Computed values

With r2SCAN meta-GGA, we obtain for the niobium nickel silicide Nb2Ni3Si in No. 166 a maximum local moment m_max of 0.54 Bohr magnetons, a magnetic polarization J of 0.42 T, a magnitude of the spin polarization at the Fermi level of 7 % and an E(lowest non-FM order) − E(FM) of 24 meV per magnetic atom. With r2SCAN meta-GGA, we obtain for MnFe3Ga2 intermetallic in No. 15 a maximum local moment m_max of 3.12 Bohr magnetons, a magnetic polarization J of 1.54 T, a magnitude of the spin polarization at the Fermi level of 11 % and an E(lowest non-FM order) − E(FM) of 74 meV per magnetic atom. With r2SCAN meta-GGA, we obtain for the potassium nickel arsenide K2NiAs2 in No. 63 (remark: the magnetic order is undecided) a maximum local moment m_max of 0.14 Bohr magnetons, a magnetic polarization J of 0.04 T and a magnitude of the spin polarization at the Fermi level of 49 %. Calculations on La2IrO4 in I4/mmm with r2SCAN meta-GGA (remark: the magnetic order is undecided) yield a maximum local moment m_max of 0.51 Bohr magnetons, a magnetic polarization J of 0.11 T, a magnitude of the spin polarization at the Fermi level of 91 % and an E(lowest non-FM order) − E(FM) of -0.1 meV per magnetic atom.